| Crystal | Case | Functional | Remark | Transition-state destabilization relative to the clean surface, both energies referenced to the gas (positive = less stable) [eV] |
|---|---|---|---|---|
| reaction H2* → 2 H* on Ru(0001) precovered with 1.3 chd per nm² | 1.59 nm² cell, chd: 1,3-cyclohexadiene | rev-vdW-DF2 | this method missed its lab check on clean surfaces' barriers; the search may have missed a lower arrangement of the layer; the clean surface's cell may differ in width | 0.09 |
| surface dissociation of SiI* to I* + Si* on Mo(110) precovered by silicon (16.9 atoms nm⁻²) | surface cell area 1.12 nm² | RPBE//rev-vdW-DF2 | the barrier may be too high, as the path starts above the reactants' lowest state; the saddle has no imaginary mode on a rigid slab; the clean surface's value is doubtful | 1.62 |